Computed values

Ba2SrTi3O9 (space group Pm) by DFT (r2SCAN) (remark: doubtful: it includes the strain energy of another functional's geometry) -> formation energy from the elements -3.44 eV per atom
L12 Ag3Au (space group Pm-3m, No. 221), cell parameters taken from Ag3In by PET-OMAD-S (machine-learned potential) (remark: without LO-TO splitting) -> ω_max(Γ) 142 cm⁻¹